Simulation summary

compound  symmetry  case  functional  remark  total energy with respect to the P3m1 configuration with 20% unlike-atom pairs [meV atom⁻¹]
Ta2TiSi2C5  P3m1, No. 156  P3m1 order with 40% unlike pairs  HSE06  doubtful: it includes the strain energy of another functional's geometry  37.74
Hf2TiSiC4  P3m1, No. 156  P3m1 order with 10% unlike pairs  r²SCAN  -  -39.67
MgCdHg2Se4  P3m1, No. 156  P3m1 order with 40% unlike pairs  r²SCAN  -  2.579
W2MoSiC4  P3m1, No. 156  P3m1 order with 40% unlike pairs  LAK  doubtful: it includes the strain energy of another functional's geometry  4.416